Simulation summary

Task: estimate the r2SCAN+rVV10 result for AuPbAgO2 (#15).
Answer: net magnetic moment μ 0.0 μB/atom